Calculated properties

Crystal & Symmetry & System & Theory & ΔEf [eV/atom] \\
\hline
MnSiB & P2_1/m, No. 11 & - & r2SCAN & -0.22 \\
ScZr & P-6m2, No. 187 & - & r2SCAN & 0.03 \\
HfFe3B2 & P6/mmm, No. 191 & - & r2SCAN & -0.32 \\
delafossite CuScO2 & R-3m, No. 166 & - & r2SCANh & -2.64 \\
NaInTe2 & Ibam, No. 72 & treated as non-magnetic & r2SCAN+rVV10 & -0.73 \\
Sr2Ca2P2O & I4/mmm, No. 139 & - & r2SCAN & -1.93 \\
ZnTa2N4 & Fd-3m, No. 227 & - & HSE06 & -0.88 \\
BaLaMgRuO6 & I-4, No. 82 & - & r2SCAN+rVV10 & -2.72 \\
CaGe4O9 & C2, No. 5 & - & r2SCAN & -1.84 \\
NbMoC & Fdd2, No. 43 & - & r2SCAN & -0.37 \\
Er3Ag3Ga8 & Immm, No. 71 & - & r2SCAN & -0.49 \\
CsSrPO4 & P2_1/m, No. 11 & - & r2SCAN & -2.85 \\
NaTcO4 & P2_1/c, No. 14 & - & r2SCAN+rVV10 & -1.78 \\
Mn13Si3 & P4mm, No. 99 & - & r2SCAN & -0.15 \\
Ca2NdNbO6 & P2_1, No. 4 & - & r2SCAN & -3.37 \\
V10Ge3Si3 & Fmm2 & - & r2SCAN & -0.50 \\